Simulation summary

When Cu diffusion along the Σ5 (001) twist grain boundary in fcc Rh is calculated with DFT (r2SCAN) (remark: this method missed its lab check; may depend on the cell's width), the barrier to copper migration by an interstitial or interstitialcy mechanism along [310] is 0.61 eV and the barrier to copper migration by an interstitial or interstitialcy mechanism along [1̄30] is 0.61 eV. When Cu diffusion along the coincidence interface of Ru(0001) with Si-terminated 3C-SiC(111) (4:3 coincidence cell, rotation angle 30°, SiC strained by 1.4% and 1.4%) is calculated with RPBE (remark: the same calculation in r2SCAN missed its lab check; an idealized interface; metastable, as the host can rebuild around the defect), the barrier to copper migration by an interstitial or interstitialcy mechanism along [21̄1̄0] is 0.47 eV and the barrier to copper migration by an interstitial or interstitialcy mechanism along [011̄0] is 0.47 eV.